DFT results

Formula; Case; Theory; Remark; Result
gallium on the silicon site near the interface of Si₃N₄ on polar-face Al₀.₂₅Ga₀.₇₅N; 2.8 Å into the amorphous Si3N4 from interface 2, the N face, (000-1), of Al0.25Ga0.75N against Si3N4, at a site bonded to 4 N; HSE; "one site in one model; one charge is only metastable; not converged with the cell's size; this method missed its lab check; includes rebonding"; "vertical level above valence band of Al0.25Ga0.75N (charge -2 to -1) 2.84 eV; relaxation energy after the vertical transition (charge -2 to -1) 2.23 eV; mass-weighted displacement ΔQ between the charge states (-1/-2) 4.4 amu^½ Å"
near-interface V_Ga for SiO₂ on polar-face Al₀.₂₅Ga₀.₇₅N; interface 1 (SiO₂ against metal-polar (0001) Al₀.₂₅Ga₀.₇₅N), 3.2 Å into Al₀.₂₅Ga₀.₇₅N, bonded to 4 N; HSE; "one site in one model; this method missed its lab check"; "vertical level above valence band of Al0.25Ga0.75N (charge 0 to -1) 2.16 eV; relaxation energy after the vertical transition (charge 0 to -1) 0.59 eV; vertical level above valence band of Al0.25Ga0.75N (charge -1 to 0) 0.98 eV; relaxation energy after the vertical transition (charge -1 to 0) 0.58 eV; mass-weighted displacement ΔQ between the charge states (0/-1) 2.1 amu^½ Å"